First-principles data

## thortveitite (Sc2Si2O7) (C2/m), (110) surface, 5.0 Å film
LDA results
nearest-neighbor distance averaged over all atoms: 1.697 Å
geometric slab thickness excluding atomic radii: 4.008 Å
shortest interatomic distance: 1.622 Å

## Ge5Sn7 (Pmm2), As(Ge) center (site 4 of 5), 20% As
r²SCAN results
near-Fermi-level density of states (DOS, window half-width ≈ 0.4 eV): 0.144 states/eV per atom

## (0 0 1) Au3Bi surface (Pmmn), 12.3 Å film
PET-MAD-S 1.6 (machine-learned potential) results
surface energy per unit area: 0.47 J m⁻²

## (1 1 0) NbFeZn2 surface (P4/mmm), 3.9 Å film
PBE results
calculated band gap: 0.00 eV

## Ga3As2Sb (Imm2), (010) surface, 18.6 Å film
HSE06@PBE results
electron affinity (EA): 3.68 eV

## MnFe2Co2 (Immm), (001) surface, 18.4 Å film
MEAM (force field) results
surface energy per unit area: 2.23 J m⁻²

## (1 0 0) TiFeB2 surface (Pmn21), 7.5 Å film
PBE results
remark: not the ground state
work function: 4.22 eV

## (11-20) MgPb3 surface (P-6m2), 7.0 Å film
optB88-vdW results
surface energy per unit area: 0.48 J m⁻²